Calculated properties

In2TeP (space group Imma)
functional: PBE+D3(BJ)
volume: 25.9 Å³ per atom

TiZrS4 (space group P3m1), -1.5% uniaxial strain along [11-20]
functional: PBE+D3(BJ)
lowest optical phonon at the zone centre (negative if imaginary): 17.75 cm⁻¹

ZnMg₂O₃ (space group P3̄m1), +2.4% biaxial strain in the (0001) plane
functional: PBE0@PBE
calculated smallest direct gap: 5.381 eV

YLaMgO₄ (space group I4mm), at 6 GPa
functional: r²SCAN
electron effective mass: 0.53 electron masses